Calculations on neutral Vac_Cu in AgCuCdSiS₄ (Pc) with r2SCAN yield a vacancy-induced change in total magnetic moment of 0.00 Bohr magnetons.

Calculations on neutral Vac_Fe in Fe₄Ni₅ intermetallic (I4/mmm) with r2SCAN yield a vacancy-induced change in total magnetic moment of -2.55 Bohr magnetons.

With r2SCAN, we obtain for neutral Vac_N in gallium hafnium nitride GaHf₄N₃ (P6₃/mmc) a vacancy-induced change in total magnetic moment of 0.00 Bohr magnetons.

With r2SCAN, we obtain for neutral Vac_Cu in thallium copper tin sulfide Tl₂Cu₂SnS₄ (Ibam) a vacancy-induced change in total magnetic moment of 0.00 Bohr magnetons.

With r2SCAN+rVV10, we obtain for a neutral Se vacancy in As4Se4 (P21/c) a vacancy-induced change in total magnetic moment of 0.00 Bohr magnetons.

Calculations on neutral Vac_Ca in sodium calcium palladium silicide NaCaPd₂Si (C2) with r2SCAN yield a vacancy-induced change in total magnetic moment of 0.00 Bohr magnetons.

Calculations on neutral Vac_Zn in chalcopyrite-type ZnSiP₂ with r2SCAN yield a vacancy-induced change in total magnetic moment of 1.76 Bohr magnetons.

With r2SCAN, we obtain for neutral Vac_N in barium thallium nitride Ba₃TlN (C2/m) a vacancy-induced change in total magnetic moment of 0.86 Bohr magnetons.